Computed values

B4 magnesium selenide
functional: DFT (PBEsol)
hole mass (harmonic mean over directions): 0.522 m_e

B2SbP (Pmc21)
functional: PBEsol+D3(BJ)
remark: doubtful: the gap is so narrow that the bands may be inverted
hole mass (harmonic mean over directions): 0.333 m_e

B4SbAsP2 (Pm), 1/1 superlattice
functional: HSE06 hybrid DFT
hole mass (harmonic mean over directions): 0.317 m_e

ordered In0.25Al0.5Ga0.25As0.5Sb0.5 (P1)
functional: DFT (PBEsol)
hole mass (harmonic mean over directions): 0.107 m_e

SnGeS4 (I-4), 1 + 1 superlattice
functional: WC
hole mass (harmonic mean over directions): 0.561 m_e

ordered BaMo0.5W0.5O4 (I-4), 1/1 superlattice
functional: rSCAN
remark: doubtful
hole mass (harmonic mean over directions): 3.138 m_e

InBr (indium(I) bromide) (Fm-3m)
functional: DFT (PBEsol)
hole mass (harmonic mean over directions): 0.219 m_e

chalcopyrite ZnSiAs2 (I-42d)
functional: HSE06 hybrid DFT
hole mass (harmonic mean over directions): 0.210 m_e

ordered Ba0.5Sr0.5MgO4 (C2), 2/2 superlattice
functional: TASK
hole mass (harmonic mean over directions): 2.536 m_e

ordered Mg0.25Hg0.25Cd0.5Se (I-4), 1/1 superlattice
functional: BLYP
hole mass (harmonic mean over directions): 0.178 m_e

ordered Na2Si0.5Ge0.5O3 (Cm), 1/1 superlattice
functional: DFT (PBEsol)
hole mass (harmonic mean over directions): 3.692 m_e

wurtzite-derived Zn2SbN3 (Cmc21)
functional: TASK
hole mass (harmonic mean over directions): 0.515 m_e